| formula | space group | system | theory | total magnetization of the cell [μB] | maximum local spin moment [μB] |
|---|---|---|---|---|---|
| CaAs$_2$O$_6$ | P$\bar{3}$1m | Ge-on-As substitution, 1-in-6 replacement | revTPSS | 1 | 0.089 |